crystal  space group  system  lab value  functional  calculated band gap [eV]
CaSnSe2  R-3m  -  -  GW (G₀W₀@r2SCAN)  1.63
strontium digermanide  R$\bar{3}$m, #166  -  -  SCAN  0.00
Ag1 Al2 Co4 Cu1  Cmmm, #65  +4.5% biaxial strain parallel to (001)  -  HSE06  0.00
Bi1 F1 K2 O3  I4mm, #107  at the lattice parameters of K$_{2}$NbO$_{3}$F  -  r2SCAN  0.60
RbKHgP  P63mc  -  -  HISS  0.00
Hf3 Pb1  Cmcm, #63  -  -  r2SCAN  0.00
Ag1 Cl6 Ta1  R$\bar{3}$, #148  under 0.5 GPa pressure  -  r2SCAN  2.22
LTO lanthanum cuprate  -  -  -  PBEsol  0.00
hafnium triselenide  P2$_{1}$/m, #11  -  optical gap 1.02 eV (ZrSe3 type, diffuse reflectance spectroscopy)  r2SCAN+D3(BJ)  0.53
Ge2 Re3 Sn1  P6/mmm, #191  -  -  optB86b-vdW  0.00
germylene  P4$_{3}$2$_{1}$2, #96  -  -  BEEF-vdW  1.47
Cu4 Ti3  I4/mmm, #139  -  -  PBEsol+DMFT  0.00
F2 Li1 Rb1  Cmcm, #63  -  -  HSE06  8.53
Al1 In1 N2  P3m1, #156  +1.5% strain along the [0001] axis, no transverse cell relaxation  Al0.5In0.5N (alloy, wurtzite, P63mc): optical gap 2.56 eV (film, sputtered on sapphire, degenerate n-type 10^20-10^21 cm-3, Burstein-Moss shifted)  DSH  1.71
Ta1 V3  Fm$\bar{3}$m, #225  -  -  PBEsol  0.00
Cd1 Hg1 Mg1 S4 Zn1  Pm, #6  -  -  HSE06  2.23